{"formula": "R3m MoS2(0001) on P63/mmc InSe(0001)", "xc": "r2SCAN+rVV10", "interfacial work of separation [J/m²]": 0.27, "minimum atom–atom distance between film and substrate [Å]": 3.40, "potential step due to the interface dipole [eV]": 0.01}
{"formula": "amorphous SiO2/largely crystalline HfO2 with an oxide layer of 75% Ac and 25% Ga", "xc": "DFT (r2SCAN)", "remark": "a learned potential made the glass", "threshold voltage shift [V]": -0.491, "thickness gain [Å]": 3.021, "formation energy per cation from the crystalline oxide [eV]": -0.549}
{"formula": "amorphous Sc0.6Zr0.4O1.7 on 4H-SiC", "xc": "dielectric-dependent PBE0", "remark": "a learned potential made the glass", "calculated band gap of the dielectric [eV]": 5.636}
{"formula": "P-6m2 TaN(10-10) on P-1 Fe3Al2Si3(001)", "xc": "r2SCAN+rVV10", "minimum atom–atom distance between film and substrate [Å]": 1.88, "potential step due to the interface dipole [eV]": 0.91}
{"formula": "In0.875Al0.125Sb/InSb on InSb(001)", "xc": "HSE06+SOC", "conduction-band edge of InSb above that of In0.875Al0.125Sb [eV]": -0.134, "valence-band edge of In0.875Al0.125Sb above that of InSb [eV]": -0.023, "calculated band gap Eg of In0.875Al0.125Sb [eV]": 0.234, "calculated band gap Eg of InSb [eV]": 0.077}
{"formula": "tantalum(110) on top of molybdenum disilicide-structured tungsten disilicide (001)", "xc": "r2SCAN+rVV10", "remark": "this method failed its lab check", "interfacial work of separation [J/m²]": 4.66, "work of adhesion (capped at twice the metal surface energy) [J/m²]": 4.66, "contact angle θ [°]": 51}
{"formula": "lithium fluoride (100) contacted by ZrIr3(100)", "xc": "r2SCAN+rVV10 with HSE06 band edges", "remark": "this method failed a lab check: a barrier's change between two metals on one substrate", "n-type Schottky barrier [eV]": 5.06, "p-type Schottky barrier [eV]": 6.79}
{"formula": "N in place of Si at the interface of PtSi(001) on Si(001)", "case": "0.84×10¹⁴ per cm²", "xc": "DFT (r2SCAN)", "remark": "another sort of site lies lower; the Fermi level reaches a band edge; an idealized interface; this method failed its lab check", "n-type Schottky barrier height [eV]": 0.79, "Schottky barrier height for holes [eV]": -0.01}
{"formula": "1L-HfSe2 supported on titanium nitride (110)", "xc": "r2SCAN+rVV10 with HSE06 band edges", "remark": "this method failed a lab check: a barrier's change between two contacts, against spectra", "n-type Schottky barrier [eV]": 0.147, "p-type Schottky barrier [eV]": 0.989}
{"formula": "La on InAs(110)", "xc": "r2SCAN with HSE06 band edges", "remark": "this method failed a lab check: a barrier's change between two contacts on one III–V crystal; this method failed a lab check: a barrier's change between two nitrides or other such compounds on Si or Ge", "n-type Schottky barrier [eV]": -0.62, "p-type Schottky barrier [eV]": 0.87}
{"formula": "Li(110) on Pt2Si(101) (ThH2 structure)", "xc": "r2SCAN+rVV10", "remark": "this method failed its lab check", "interfacial work of separation [J/m²]": 2.67, "work of adhesion (capped at twice the metal surface energy) [J/m²]": 1.10, "contact angle θ [°]": 0}
{"formula": "zinc germanium arsenide (110)/Si3Ge(112) [diamond structure (110)] heterojunction", "xc": "hybrid DFT (HSE06)", "remark": "not checked against measurements", "valence-band edge of ZnGeAs2 above that of Si3Ge [eV]": -0.06, "conduction-band edge of ZnGeAs2 above that of Si3Ge [eV]": 0.15}
{"formula": "phosphorene/PbFI bilayer", "xc": "HSE06 with r2SCAN's spin-orbit shift", "calculated band gap Eg of PbFI [eV]": 2.774, "calculated band gap Eg of phosphorene [eV]": 1.554}
{"formula": "film of lead sulfide (100) on InGaP2(100) [zincblende (110)]", "xc": "r2SCAN+rVV10", "interfacial work of separation [J/m²]": 0.47, "minimum atom–atom distance between film and substrate [Å]": 2.12, "potential step due to the interface dipole [eV]": -1.19}
{"formula": "bismuth(0001) on top of rock salt-structured strontium oxide (001)", "xc": "r2SCAN+rVV10 with HSE06 band edges", "n-type Schottky barrier [eV]": 3.02}
{"formula": "platinum tetrafluoride (010)/monoclinic gallium oxide (100) heterojunction", "xc": "r2SCAN+rVV10 with HSE06 band edges", "valence-band edge of PtF4 above that of Ga2O3 [eV]": -1.32, "conduction-band edge of PtF4 above that of Ga2O3 [eV]": -2.18}
{"formula": "Ni3Sn4 on Ge(111)", "xc": "DFT (r2SCAN)", "interfacial energy [J/m²]": 0.72}
{"formula": "a-SiO2 with an AgSc metal gate", "xc": "DFT (r2SCAN)", "remark": "a learned potential made the glass", "effective workfunction Φ_eff [eV]": 3.387, "work function of the separated electrode [eV]": 3.154}
{"formula": "a-Ga2Ti2O7 gate dielectric on gallium nitride", "xc": "dielectric-dependent PBE0", "remark": "a learned potential made the glass", "calculated band gap of the dielectric [eV]": 5.362}
{"formula": "boron arsenide (110)/scandium monosilicide interface", "xc": "r2SCAN with HSE06 band edges", "remark": "this method failed a lab check: a barrier's change between two contacts on one III–V crystal; this method failed a lab check: a barrier's change between two nitrides or other such compounds on Si or Ge", "n-type Schottky barrier [eV]": 1.49, "p-type Schottky barrier [eV]": 0.27}
{"formula": "SrxPb1−xHfO3 (x = 0.5)/BaZrxTi1−xO3 (x = 0.25) heterostructure, pseudomorphic on Sr0.5Pb0.5HfO3(001)", "xc": "a dielectric-dependent hybrid+SOC", "remark": "this method failed a lab check: barrier for electrons", "conduction-band edge of BaZr0.25Ti0.75O3 above that of Sr0.5Pb0.5HfO3 [eV]": -1.441}
{"formula": "palladium(111) on top of titanium disilicide (111) (C49 type)", "xc": "r2SCAN+rVV10", "equilibrium interfacial distance d0 [Å]": 1.48}
{"formula": "film of neodymium hexaboride (111) on BaNbO3(111)", "xc": "r2SCAN+rVV10", "interfacial work of separation [J/m²]": 2.98, "minimum atom–atom distance between film and substrate [Å]": 2.42, "work function of NdB6 minus that of BaNbO3 [eV]": 0.04}
{"formula": "indium arsenide (001)/ScRh interface", "xc": "DFT (r2SCAN)", "interfacial energy [J/m²]": 0.25}